First-principles data

Within r2SCAN, a (10-10)-oriented trigonal Rh2In2Sn surface (space group #164) (3.8 Å thick film) (remark: doubtful) is found to have a density of states within about 0.2 eV of the Fermi level of 0.676 states/eV per atom.
Within BEEF-vdW, SrLaGe4 (space group I-4m2) is found to have a density of states within about 0.2 eV of the Fermi level of 0.403 states/eV per atom.
Within PBEsol, rhombohedral Cr4SnSe8 (space group #166) is found to have a lattice constant a of 7.051 Å and a lattice constant c of 20.64 Å.
a (100)-oriented tetragonal MgNi2P2 surface (space group #139) (7.6 Å thick film) was studied in PBEsol+DMFT, where its largest lasting moment of a d shell in the paramagnet equals 0.058 μB, its largest instantaneous moment of a d shell equals 0.961 μB and its mass enhancement of the quasiparticles equals 1.194.
Within PET-OMAD-S (machine-learned potential), monoclinic Pb3Hg3SeS5 (space group #8) is found to have an energy of formation of -0.29 eV/atom.
Within HSE06, a (11-20)-oriented rhombohedral Pb4SSe2Te surface (space group #160) (10.8 Å thick film) is found to have a calculated smallest direct gap of 1.353 eV.
Within MACE-MPA-0 (machine-learned potential), the (100) surface of YNi2SiP (space group I4mm) (7.7 Å film) is found to have a surface energy of 1.61 J/m2.
Within HSE06, a (100)-oriented orthorhombic Ag2SnSTe2 surface (space group #36) (6.6 Å thick film) is found to have a calculated band gap of 1.74 eV.
A sheet of GeSbTe (space group Pnna) (2 layers) was studied in r2SCAN, where its electron affinity equals 3.92 eV.
Ge_Ga in tetragonal RuIr6Ga (space group #123) (1 out of 4) was studied in HSE06 (remark: doubtful: it includes the strain energy of another functional's geometry), where its substitution energy equals 0.60 eV.
a (11-20)-oriented trigonal TlMnAsI6 surface (space group #149) (3.7 Å thick film) was studied in GAM (remark: doubtful: it includes the strain energy of another functional's geometry), where its surface energy equals 0.02 J/m2.
A neutral Cu-on-Ir antisite (next to 12 Ir) in Ir3Cu (space group P4/mmm) (32-atom cell, Cu-rich) was studied in PET-OMat-S (machine-learned potential), where its defect formation energy equals 0.80 eV.
Within HSE06, O_N in monoclinic FeRhCo2N (space group #10) (1 out of 6) (remark: doubtful: it includes the strain energy of another functional's geometry) is found to have a substitution energy of -1.30 eV.
Within HSE06, the (010) surface of Pd5Te (space group Cmmm) (11.5 Å film) is found to have a work function of 4.72 eV.
Within AM05, N_i× in hexagonal Fe6GaGe (space group #187) (24-atom simulation cell, with respect to the elemental phases) (remark: doubtful: it includes the strain energy of another functional's geometry) is found to have a defect formation energy of -0.83 eV.
a (010)-oriented orthorhombic MnFeB2 surface (space group #38) (7.2 Å thick film) was studied in PBEsol, where its surface energy equals 3.71 J/m2.
Within SevenNet-l3i5 (machine-learned potential), monoclinic Zr3TiB2 (space group #8) is found to have a shear modulus (Hill average) of 52.45 GPa, a Young's modulus (Hill average) of 137.8 GPa, a highest zone-centre vibration of the computed cell of 627.5 cm⁻¹, an energy of mixing from Zr2B and Ti2B in the C2/m structure of 33.91 meV/atom, a Poisson's ratio (Hill average) of 0.314 and a longitudinal speed of sound in a polycrystal of 5.721 km/s.
a (110)-oriented tetragonal Hf4MoPd3 surface (space group #123) (6.9 Å thick film) was studied in HSE06 (remark: doubtful: it includes the strain energy of another functional's geometry), where its surface energy equals 1.84 J/m2.
Within r2SCAN, a neutral Pd vacancy in PdTe (space group R3m) (30-atom cell) is found to have a density of states within about 0.4 eV of the Fermi level of 0.451 states/eV per atom.
a (110)-oriented cubic V2MoCr surface (space group #225) (10.5 Å thick film) was studied in LDA, where its work function equals 4.90 eV.
Within PBEsol, a (010)-oriented monoclinic Ru3Co2Ni2 surface (space group #8) (5.1 Å thick film) is found to have a mean distance to the nearest neighbour of 2.404 Å, a distance between the film's outermost nuclei of 3.623 Å and a shortest distance between two atoms of 2.365 Å.
As_Al× (site 2 of 7) in monoclinic Al7P4As3 (space group #8) (42-atom simulation cell, with respect to the elemental phases) was studied in vdW-DF2 (remark: doubtful: it includes the strain energy of another functional's geometry), where its defect formation energy equals 3.22 eV.
orthorhombic Au2GaSn2 (space group #36) was studied in r2SCAN+SOC, where its density of states within about 0.2 eV of the Fermi level equals 0.247 states/eV per atom.
Within PBEsol, MgCoAs (space group Pnma) is found to have an elastic Debye temperature of 399.0 K.